DFT results

At the rev-vdW-DF2 level, Br2 adsorbed on Ru(0001)-(2×2)-O with 0.25 ML O in hcp hollows (coverage 0.99 per nm², reacted: split into 2 × Br (on Ru), 1 Br-Br bond opened) shows a shortest bond from adsorbate Br to surface Ru of 2.58 Å.
According to rev-vdW-DF2, SiBr4 adsorbed on bare RuAl(110) (coverage 1.00 per nm², intact) (remark: at best metastable, as a reacted form is lower in r2SCAN+rVV10) has a shortest bond from adsorbate Br to surface Ru of 2.64 Å.